Calculated properties

compound & symmetry & functional & remark & net magnetization [μ_B/atom] \\
\hline
Co5Ga3 & Immm, #71 & r²SCAN & the magnetic order is undecided & 0.65 \\
Ag2CrO4 & Fd-3m, #227 & r2SCAN+U & - & 0.00 \\
CoCrO4 & I-4, #82 & GGA-PBE & - & 0.50 \\
Ba5In4Te4S7 & Imm2, #44 & HSEsol & - & 0.00 \\